Computed values

rev-vdW-DF2 run on Ni(CH2CHCH)Cp adsorbed on Ni/Si-terminated NiSi(111) finished: shortest bond from adsorbate Ni to surface Si = 2.28 Å, shortest bond from adsorbate Ni to surface Ni = 2.48 Å, shortest bond from adsorbate C to surface Ni = 2.21 Å, shortest bond from adsorbate C to surface Si = 1.86 Å, longest Ni-C bond length within the adsorbate = 2.18 Å, longest C-C bond length within the adsorbate = 1.51 Å